Lu2ZnS4 (P-3m1), gap: HSE06, wavelength: 589, thickness: 500 by r²SCAN+rVV10 with independent particles and HSE06's gap => polarization-dependent absorption edge shift 0.04 eV, α(589 nm) 0.34 per μm, theoretical maximum solar cell efficiency for a film 500 nm thick 7.9 %, high-frequency dielectric constant ε∞ in the independent-particle approximation 5.80